crystal, case, theory, remark, result
"amorphous multicomponent oxide with In, Ga and Zn cations in a mole ratio of 1:1:4", "Zn atom (neighbours O at 1.87, 1.88, 2.07 and 2.21 Å; nearest metal Zn at 2.88 Å; 2.3 Å from the defect) at an O vacancy (charge +2; the missing O was bonded to 1 Ga and 3 Zn; nearest metals Zn at 1.8 Å, Zn at 2.3 Å, Zn at 2.3 Å, Ga at 2.3 Å and Ga at 3.2 Å)", r2SCAN ΔSCF, "not checked against measurements; a learned potential made the glass; includes a lasting rearrangement of the glass; without the cell's charged background, about 0.2 eV higher per unit of positive charge", ΔEB(Zn 2p) with respect to the pristine-film Zn average -0.13 eV
amorphous InGa3Zn2O8 capped with amorphous HfO2, Zn atom (bonded to 4 O at 1.93 to 2.07 Å; 6.7 Å into the amorphous InGa3Zn2O8 from the interface) in a stack, HSE06 ΔSCF, atoms' shifts narrowly missed their lab check; one small model of the interface, Zn 2p CLS vs. mean BE inside a-InGa3Zn2O8 0.04 eV
"amorphous multicomponent oxide with In, Ga and Zn cations in a mole ratio of 4:2:3", nearest metal to an H on metal at interstitial H (charge -1), LAK ΔSCF on r2SCAN geometries, "not checked against measurements; a learned potential made the glass; without the cell's charged background, about 0.2 eV higher per unit of positive charge; some sites include a lasting rearrangement of the glass; most sites probably have a lower form", "lowest Zn 2p chemical shift from the mean zinc binding energy in the defect-free film (7 sites where the atom is zinc) -0.39 eV; Zn 2p BE shift vs. the defect-free film's Zn mean (highest of 7 sites occupied by Zn) 0.15 eV; mean core-level binding-energy shift ΔEB of Zn 2p (4 sites bonded to 3 O and 1 H, zero at the Zn average of the defect-free film) 0.09 eV; mean core-level binding-energy shift ΔEB of Zn 2p (3 sites bonded to 4 O and 1 H, zero at the Zn average of the defect-free film) -0.22 eV"
InGaZnO4 quenched into the amorphous state at 270 K ps⁻¹, "Zn atom (neighbours O at 2.06, 2.08, 2.26 and 2.31 Å; H at 1.67 Å; nearest metal Zn at 3.14 Å; 1.67 Å from the defect) at an O vacancy holding two H (charge 0; as two H on metals; the missing O was bonded to 2 In and 2 Zn; nearest metals Zn at 1.8 Å, Zn at 2.0 Å, In at 2.2 Å, Ga at 3.4 Å and Ga at 3.5 Å)", HSE06 ΔSCF on r2SCAN geometries, not checked against measurements; a learned potential made the glass; includes a lasting rearrangement of the glass, ΔEB(Zn 2p) with respect to the pristine-film Zn average 0.27 eV